Task: estimate the HISS result for near-interface O interstitial in HfO2/Ge(001) (5.9 Å into the amorphous HfO2 from interface 1, the upper (001) face of Ge against HfO2, bonded to 3 Hf + 1 O at charge 0, bonded to 3 Hf at charge -2) (remark: one site in one model; includes a wider rearrangement of the stack; the defect moves or rebonds away from this site; its depth differs with its charge; the same calculation in HSE06 missed its lab check).
Answer: transition level above valence band of Ge (0/-2) 0.11 eV

Task: estimate the r2SCAN with half a core hole result for an O atom (neighbours Zn at 1.95 Å (which has 4 O), Zn at 1.98 Å (4 O), Zn at 1.98 Å (4 O), Zn at 2.04 Å (4 O)) in amorphous InGaZnO_x (In/Ga/Zn molar ratio 2/1/3) (defect-free quenched configuration #4, spectral broadening 1 eV, measured ZnO peak used as the energy calibration standard) (remark: not checked against measurements; a learned potential made the glass).
Answer: peak cross-section of the O K-edge absorption (1st of 3 peaks) 0.68 Mb, peak cross-section of the O K-edge absorption (2nd of 3 peaks) 1.26 Mb and peak cross-section of the O K-edge absorption (3rd of 3 peaks) 0.48 Mb